DFT results

According to LDA, Ag2CdSnTe4 (I-42m) has an incompressibility of 54 GPa.
At the WC level, GeRhSc (#189) (remark: doubtful: it includes the strain energy of another functional's geometry) shows an E_form of -1.04 eV per atom.
At the rVV10 level, Mo₂Se₃Te₅W₂ (#6) shows an E_form of -0.22 eV per atom.
According to DSH, CsKSe (#129) (fixed CsKS cell) has a calculated energy band gap of 4.28 eV.
According to AM05, Au₂CdZn (#123) has a volume per atom of 16.9 Å³/atom.
At the r2SCAN level, NbRbSe₄Tl₂ (#121) (at p = 3 GPa) shows a volume per atom of 29.3 Å³/atom.
At the PBEsol level, Bi₂HgSn (#122) shows a volume per atom of 37.7 Å³/atom.
According to LDA, Ti4Al3 (P6/mmm) has an incompressibility of 131 GPa.
At the HSE06 level, CN₅Ta₆ (#38) shows a D(E) averaged from about 0.4 eV below to about 0.4 eV above E_F of 0.109 states/eV per atom.
According to PBEsol+DMFT, GePdPtSi (#26) has a calculated energy band gap of 0.00 eV.
At the HISS level, BCMn₄ (#97) shows a D(E) averaged from about 0.2 eV below to about 0.2 eV above E_F of 0.542 states/eV per atom.
According to r2SCAN, InN₃Sc₂ (#164) has a theoretical density of 5.751 g/cm3, a nearest-neighbor distance averaged over all atoms of 2.266 Å, a lattice parameter a of 3.240 Å, a lattice parameter c of 7.839 Å and a ⟨d_NN⟩ (In site, 6-fold coordination) of 2.318 Å.
According to HSE03, AlPt₂SiSr (#119) (fixed SrPt₂GaAl cell) has a calculated energy band gap of 0.00 eV.
At the PBEsol level, Ba₂LaO₆V (#225) (remark: without LO-TO splitting) shows a top zone-centre optical mode of 774 cm^-1.
According to PBEsol, Ba4SiGeTe8 (Pm) has an E_form of -1.04 eV per atom.
At the PBEsol level, La2PdZnAs2O2 (P-4m2) (+1.6% uniaxial strain along [100]) shows a volume per atom of 18.2 Å³/atom.